First-principles data

Calculations on electrons in SrCa5Se6 (space group C2/m) with HSE06 with spin–orbit coupling yield a largest ratio of power factor to scattering time at 300 K of 10 ×10¹⁰ W/(m K² s), a largest ratio of power factor to scattering time at 600 K of 29 ×10¹⁰ W/(m K² s) and a largest ratio of power factor to scattering time at 900 K of 49 ×10¹⁰ W/(m K² s).
Calculations on Ca2TeO5 (space group C2/c, No. 15) with DFT (r2SCAN) yield a r.m.s. amplitude of vibration of oxygen parallel to the a axis at 298 K of 0.090 Å, a root-mean-square displacement of oxygen atoms along b at 298 K of 0.084 Å and a root mean square atomic displacement (O, ∥ c, 298 K) of 0.088 Å.
With r²SCAN+U with spin–orbit coupling, we obtain for electrons in Rb2NiF6 (space group Fm-3m) (remark: The electrons are so heavy that they may hop rather than move in bands, which the calculation assumes) a largest ratio of power factor to scattering time at 300 K of 12 ×10¹⁰ W/(m K² s), a largest ratio of power factor to scattering time at 600 K of 13 ×10¹⁰ W/(m K² s) and a largest ratio of power factor to scattering time at 900 K of 11 ×10¹⁰ W/(m K² s).
With r²SCAN with spin–orbit coupling, we obtain for electrons in BiAsSe3 (space group R3m, No. 160) (remark: The undoped crystal's own electrons and holes change the coefficient by 10 μV/K or more up to 10¹⁸ per cm³ at 600 K and up to 10¹⁹ at 900 K, and the second set's often at heavier doping and lower temperature too. Those values hang on the gap, and on giving electrons and holes the same relaxation time. r2SCAN usually makes a gap too narrow. HSE06 gives these bands a gap of 0.46 eV) a thermoelectric power (TEP) at 600 K with doping of 1e+18 per cubic centimetre of -166 μV/K, a thermoelectric power (TEP) at 600 K with doping of 1e+19 per cubic centimetre of -229 μV/K and a thermoelectric power (TEP) at 600 K with doping of 1e+20 per cubic centimetre of -117 μV/K.
Calculations on Cu3MgScSe4 (space group P-43m) with DFT (r2SCAN) yield a max. EO coefficient rij of 0.69 pm/V, a largest EO figure of merit n³r of 11.9 pm/V, a largest n³r divided by the dielectric constant along the field of 1.28 pm/V and a RI of 2.586.
With DFT (r2SCAN), we obtain for Ag2CuAsS4 (space group I-4) a vibrational free energy at 50 K of 32 meV per atom, a vibrational free energy at 100 K of 26 meV per atom, a vibrational free energy at 200 K of 3 meV per atom, a vibrational free energy at 298 K of -30 meV per atom, a vibrational free energy at 600 K of -174 meV per atom and a vibrational free energy at 1000 K of -423 meV per atom.
Calculations on WMoSe4 (space group P-6m2, No. 187) (at 300 K) with r²SCAN+rVV10 yield a phononic part of the thermal conductivity of 35 W/(m·K), a kL (no isotope scattering) of 38 W/(m·K), a lattice thermal conductivity κL for 100 nm grains of 15 W/(m·K), a lattice contribution to the thermal diffusivity of 19 mm²/s, an isochoric volumetric heat capacity of 1.84 MJ/(m³ K) and a heat-capacity-weighted anharmonic linewidth-to-frequency ratio in percent of 0.26.
Calculations on holes in Ca5(BO3)3F (space group Cm, No. 8) with HSE06 with spin–orbit coupling yield a thermoelectric power (TEP) at 600 K with doping of 1e+18 per cubic centimetre of 760 μV/K, a thermoelectric power (TEP) at 600 K with doping of 1e+19 per cubic centimetre of 562 μV/K, a thermoelectric power (TEP) at 600 K with doping of 1e+20 per cubic centimetre of 364 μV/K and a thermoelectric power (TEP) at 600 K with doping of 1e+21 per cubic centimetre of 164 μV/K.
Calculations on zinc silicate-II with DFT (r2SCAN) yield an average phonon frequency of the Zn atoms of 188 cm^-1, an average phonon frequency of the Si atoms of 580 cm^-1 and an average phonon frequency of the O atoms of 505 cm^-1.
Calculations on CaCrP2O7 (space group P-1) with r²SCAN+U yield a net spin moment of 0.36 μB per atom.
With DFT (r2SCAN), we obtain for PdGeF6 (space group P-31c) (at 600 K) a cutoff frequency for 50% of the phonon heat transport of 46 cm^-1 and a cutoff frequency for 90% of the phonon heat transport of 125 cm^-1.
As measured, Te (amorphous) has a formation enthalpy of 2.7 kcal/mol, or 0.117 eV/atom (298 K). With r²SCAN+rVV10, we obtain for trigonal tellurium a formation energy from the elements of 0.00 eV per atom.